Computed values

Task: estimate the TASK result for a Si dangling bond (backed by three Si) near the interface of SiO2 on Si(001) (model 3) (0.9 Å into the Si from interface 2) (remark: one site in one model; one charge is only metastable; the same calculation in HSE06 failed its lab check).
Answer: transition level above valence band of Si (+1/0) -0.42 eV

Task: estimate the LAK result for delta-TaN (remark: not checked against measurements; the lattice has imaginary phonons at 295 K in one or more functionals).
Answer: Fermi surface area summed over both spins 65.8 Å⁻², mean Fermi velocity 11.6 ×10⁵ m/s and density of states at the Fermi level 0.380 states/(eV atom)

Task: estimate the B3LYP-D4/C-PCM result for the first transition state in the aqueous cleavage of the Si-N bond of Si(NHSiH3)3-NH2 (a cluster model of silicon nitride) by two HF (3 further explicit waters, etchant at 1 mol/L, its parts already together, associative path; at this point: Si-F forms).
Answer: Si-N distance (bond to the leaving group) 1.863 Å, magnitude of the imaginary frequency 98 cm-1, Si-F distance (forming bond) 2.311 Å and angle between the forming bond and the bond to the leaving group 75 degrees

Task: estimate the PBEsol on HSE06 geometries result for Be at the Si position in α-quartz SiO2 (charge -1, spin 1/2, about C1 symmetry, nucleus: Si with 4 O at 1.61 to 1.62 Å, 4.25 Å from the atom with the most spin) (remark: the isotropic part lacks core polarization).
Answer: isotropic ²⁹Si hyperfine coupling a -2.99 MHz and axial ²⁹Si hyperfine coupling b (A∥ = a + 2b) -0.41 MHz

Task: estimate the LAK on r²SCAN geometries result for an O atom (bonded to 1 In and 3 Zn; 2.58 Å from the defect) at an O vacancy holding one H (charge -1; as H on metal; the missing O was bonded to 2 In and 2 Zn; nearest metals Zn at 1.6 Å, In at 1.9 Å, Zn at 2.3 Å, In at 2.8 Å and Zn at 3.5 Å) in amorphous phase of In-Ga-Zn-O with 1:1:2 cation stoichiometry (remark: such values missed their lab check; a learned potential made the glass; metals trap two of the electrons, and in HSE06 such forms are almost never as stable as charge +1; the sign means little, as η is near 1).
Answer: quadrupole coupling C_Q of ¹⁷O -1.72 MHz

Task: estimate the r²SCAN+rVV10 result for initially clean monoclinic HfO2(-111) with 3.1 O per nm² each replaced by 2 Br (1.31 nm² slab cell) (remark: from a provisional projection).
Answer: mean Br-Hf ICOHP (added Br bonded to 2 Hf) -2.92 eV and mean Br-Hf bond order ICOBI (added Br bonded to 2 Hf) 0.50

Task: estimate the ωB97M-V without VV10//ωB97X-D3(BJ) result for gaseous SiMe3(vinyl) (name: vinyltrimethylsilane) (remark: not checked against measurements).
Answer: mean static electronic polarizability 13.4 Å³

Task: estimate the LDA on rescaled PBEsol geometries result for an Al3Sc(3 3 2) slab (L12 structure, unreconstructed, vicinal to (111), second lowest-energy edge termination in PBEsol at midway chemical potentials, whose least coordinated atom is Sc with 7 neighbours, with 0.33 more Sc atoms per period than the crystal and its terraces would have) (remark: not checked against measurements).
Answer: work function 4.3 eV

Q: What does ωB97M-V//ωB97X-D3(BJ) give for the gas-phase dissociative electron attachment e⁻ + TiCl2(OMe)2 → TiCl(OMe)2⁻ + Cl (remark: not checked against measurements; a ground state's spin is unsure)?
A: The thermochemical threshold energy at 0 K is 3.35 eV.

Task: estimate the LAK ΔSCF on r²SCAN geometries result for an N atom (bonded to 6 Ti at 2.10 to 2.15 Å; 3.0 Å from the defect's centre; 2.2 Å into the electrode from the electrode's outer plane) at an N vacancy (4.3 Å into the electrode from the electrode's outer plane) in a stack of amorphous Al2O3 between TiN(001) electrodes with 5.2 more O per nm² (remark: atoms' shifts narrowly missed their lab check; one small model of the interface; the stack has a lower, rebuilt form).
Answer: core-level N 1s binding-energy shift (relative to the same atom without the defect) 0.09 eV

Task: estimate the r2SCAN result for an O vacancy with added 2 F near the interface of amorphous Al2O3 on β-Ga2O3(-201) (d_int = 1.1 Å (in a-Al2O3, from interface #1)) (remark: one site in one model; a lower structure may be missing; not checked against measurements).
Answer: passivation reaction energy (negative if exothermic) exchanging atoms with F2 molecules (Fermi level at mid-gap of β-Ga2O3) -7.63 eV and passivation reaction energy (negative if exothermic) from 2 HF, releasing H2 (Fermi level at mid-gap of β-Ga2O3) -1.99 eV

Task: estimate the scalar-relativistic r²SCAN result for a pair of neutral H and Bi atoms in vacuum (putative electronic ground state).
Answer: highest occupied orbital energy (0.7 Å apart) -5.85 eV, highest occupied orbital energy (0.8 Å apart) -6.08 eV, highest occupied orbital energy (0.9 Å apart) -5.91 eV, highest occupied orbital energy (1 Å apart) -5.78 eV, highest occupied orbital energy (1.1 Å apart) -5.67 eV and highest occupied orbital energy (1.2 Å apart) -5.60 eV

Task: estimate the r²SCAN+rVV10 result for N2H4 on beta-Si3N4 (0001) having 6.0 OH/nm² plus 6.0 NH/nm² (intact molecule, surface coverage 0.67 nm^-2) (remark: the surface is metastable, as it has a lower form).
Answer: deformation energy of the surface 0.36 eV, deformation energy of the adsorbate 0.02 eV, interaction energy of the deformed adsorbate and surface -1.28 eV, nonlocal dispersion term of the adsorption energy -0.16 eV, zero-point energy change on adsorption 0.10 eV and highest harmonic wavenumber of the adsorbate 3520 cm-1

Task: estimate the r²SCAN on HSE06 geometries result for As at the O position in corundum (Al2O3) (charge 0, spin 1/2, about C2 symmetry, nucleus: O with 4 Al at 1.80 to 2.17 Å, 2.82 Å from the atom with the most spin, mean of 2 alike).
Answer: quadrupole coupling eQVzz/h of ¹⁷O 2.19 MHz and net spin on the atom (in its Voronoi cell) 0.012 electrons

Task: estimate the r²SCAN+rVV10 result for pyrrole adsorbed on Ir(111), with a quarter layer of O in fcc hollows (2×2) (intact molecule, surface coverage 0.98 nm^-2) (remark: a bond of the surface opens).
Answer: shortest bond from adsorbate C to surface Ir 2.10 Å, shortest bond from adsorbate N to surface Ir 2.10 Å, shortest bond from adsorbate C to surface O 1.34 Å, largest change in C-N bond length on adsorption 0.192 Å, largest change in C-C bond length on adsorption 0.163 Å and largest change in C-H bond length on adsorption 0.028 Å

Task: estimate the r2SCAN result for a Ga atom (bonded to 4 O; 2.93 Å from the defect) at an O vacancy (charge +2; the missing O was bonded to 1 In, 1 Ga and 2 Zn; nearest metals Zn at 2.0 Å, Zn at 2.3 Å, In at 2.6 Å, Ga at 2.9 Å and Ga at 3.2 Å) in amorphous phase of In-Ga-Zn-O with 5:1:3 cation stoichiometry (remark: not checked against measurements; a learned potential made the glass; includes a lasting rearrangement of the glass; without the cell's charged background, about 0.2 eV higher per unit of positive charge; with the core hole its sign may differ).
Answer: initial-state Ga 1s binding-energy shift (relative to its element's mean in the defect-free film) -0.12 eV and initial-state Ga 1s binding-energy shift (relative to the same atom without the defect) -0.13 eV

Q: What does r2SCAN give for an O atom (bonded to 1 In, 1 Ga and 2 Zn; 3.13 Å from the defect) at an O vacancy (charge +2; the missing O was bonded to 3 In and 1 Zn; nearest metals In at 1.8 Å, Zn at 2.2 Å, In at 2.4 Å, In at 2.6 Å and Zn at 3.3 Å) in amorphous InGaZnO4 (cooled at 270 K/ps) (remark: such values missed their lab check; a learned potential made the glass; includes a lasting rearrangement of the glass)?
A: The quadrupole coupling C_Q of ¹⁷O is -1.28 MHz and the field-gradient asymmetry η is 0.30.

Task: estimate the BEEF-vdW on rev-vdW-DF2 geometries result for an ordered monolayer of the carboxylic acid C3H6O2 (R-COOH → RCOO* + ½ H2, R = ethyl) on adsorbate-free Mo(110) surface (4.09 molecules per square nanometre, with 2 in the computational cell) (remark: not checked against measurements).
Answer: work function of the uncoated surface 4.80 eV

Q: What does harmonic transition-state theory on r²SCAN+rVV10//rev-vdW-DF2 give for the Ru(10-11) surface step *Ru(acac)2 + *H → *Ru(acac) + *Hacac (Hacac: acetylacetone (enol), acac: acetylacetonate) (remark: the same calculation in rev-vdW-DF2 missed its lab check on barriers; only an estimate, as no saddle converged)?
A: The log10 of the forward rate constant in s⁻¹ (200 °C, per site at unit coverages) is -7.6, the log10 of the forward rate constant in s⁻¹ (300 °C, per site at unit coverages) is -3.7 and the log10 of the forward rate constant in s⁻¹ (400 °C, per site at unit coverages) is -1.0.

Task: estimate the CCSD(T)//ωB97X-D3(BJ) result for the gas-phase dissociative ionization e⁻ + In(O)H → InO⁺ (as loosely held pieces) + H + 2 e⁻ (remark: not checked against measurements).
Answer: thermochemical threshold energy at 0 K 11.43 eV

Task: estimate the r²SCAN on r²SCAN+rVV10 geometries result for a B atom (bonded to 3 F, and to Si of the surface) of intact adsorbed BF3 on bare C54-TiSi2(001) (coverage 0.64 per nm²) (remark: the thin slab distorts; the surface is metastable, as it has a lower form).
Answer: Bader charge of B (ground state) 1.35 e, Bader charge of B (with the core hole, counting its charge) 1.12 e and adsorbate's gain of Bader electrons with the core hole (which overstates the charge transfer) 0.68

Task: estimate the HSE06 on r²SCAN+rVV10 geometries result for a 4-layer stack of H-MoTe2 in AbA BaB AbA BaB stacking (sites lettered from the bottom, anions in capitals) (remark: not checked against measurements).
Answer: computed band gap 1.3 eV

Task: estimate the r2SCAN result for an O atom (bonded to 3 Ga; 3.12 Å from the defect) at interstitial H (charge -1; as H on metal; nearest metals Ga at 1.5 Å, Ga at 3.0 Å, Ga at 3.1 Å, Ga at 3.1 Å and Ga at 3.2 Å) in amorphous Ga2O3 (remark: not checked against measurements; a learned potential made the glass; usually not the lowest form at this charge; without the cell's charged background, about 0.2 eV higher per unit of positive charge; with the core hole its sign may differ).
Answer: initial-state O 1s binding-energy shift (relative to its element's mean in the defect-free film) 0.06 eV and initial-state O 1s binding-energy shift (relative to the same atom without the defect) -0.07 eV

Task: estimate the r²SCAN on HSE06 geometries result for Ti at an interstitial site in 4H-SiC in P63mc (4H polytype, charge 0, spin 1, about Cs symmetry, nucleus: C with 4 Si at 1.80 to 1.97 Å and 1 Ti at 2.14 Å, 2.14 Å from the atom with the most spin, mean of 2 alike) (remark: the ground state is unsure).
Answer: net spin on the atom (in its Voronoi cell) 0.083 electrons